DFT (r2SCAN) predicts that Al₃Ga₂Zn₄ (space group P3m1) has a CIELAB lightness L* of 97, a colour parameter a* of 0.00, a b* value of 0.00 and a chroma (C*_ab) of 0.00.